Pb2ZrNbO6 (P4/mmm), +2% biaxial strain in the (001) plane by DFT (PBEsol) -> density of electronic states g(E) within roughly 0.2 eV on either side of the Fermi level 0.454 states/eV per atom, E(ε) − E(0) 11.59 meV per atom, average in-plane stress (tensile positive) 6.599 GPa
RhCuAl2 (P4/mmm) by r2SCAN+rVV10 -> density of electronic states g(E) within roughly 0.2 eV on either side of the Fermi level 0.281 states/eV per atom, avg. Fermi velocity v_F 7.380 10⁵ m/s
NiMn2Zn (P4/mmm) by DFT (PBE) -> density of electronic states g(E) within roughly 0.2 eV on either side of the Fermi level 0.579 states/eV per atom, avg. Fermi velocity v_F 2.963 10⁵ m/s, spin polarization near the Fermi level -42.23 %, maximum atom-resolved spin moment 3.165 μB
ordered NaIn0.5Al0.5 (F-43m), using the Na2InGa cell parameters by PBEsol+D3(BJ) -> density of electronic states g(E) within roughly 0.2 eV on either side of the Fermi level 0.156 states/eV per atom, avg. Fermi velocity v_F 6.190 10⁵ m/s
Ti2Ag (I4/mmm), at a pressure of 3 GPa by DFT-LDA -> density of electronic states g(E) within roughly 0.2 eV on either side of the Fermi level 0.689 states/eV per atom, avg. Fermi velocity v_F 3.426 10⁵ m/s
TaVN2 (P3m1), at a pressure of 4.5 GPa by PW91 -> density of electronic states g(E) within roughly 0.2 eV on either side of the Fermi level 0.395 states/eV per atom, avg. Fermi velocity v_F 2.627 10⁵ m/s
TiCu (P3m1) by DFT (PBEsol) -> density of electronic states g(E) within roughly 0.2 eV on either side of the Fermi level 0.938 states/eV per atom
FeNiB8 (C2/m) by DFT (PBEsol) -> density of electronic states g(E) within roughly 0.2 eV on either side of the Fermi level 0.457 states/eV per atom, spin polarization near the Fermi level -20.38 %, maximum atom-resolved spin moment 0.428 μB
PbSi2C2Sn (Imm2), at a pressure of 3 GPa by DFT (r2SCAN) -> density of electronic states g(E) within roughly 0.2 eV on either side of the Fermi level 0.153 states/eV per atom
Pt3Cd3AlAs (Pmm2) by r2SCAN+rVV10 -> density of electronic states g(E) within roughly 0.2 eV on either side of the Fermi level 0.268 states/eV per atom
TiNbCN (P4/mmm) by DFT (PBE) -> density of electronic states g(E) within roughly 0.2 eV on either side of the Fermi level 0.364 states/eV per atom, avg. Fermi velocity v_F 7.501 10⁵ m/s
Ba2HfRuO6 (P4/mmm), (001) biaxial strain, ε = +0.8% by DFT-LDA (remark: not the ground state) -> density of electronic states g(E) within roughly 0.2 eV on either side of the Fermi level 0.498 states/eV per atom, maximum atom-resolved spin moment 0.001 μB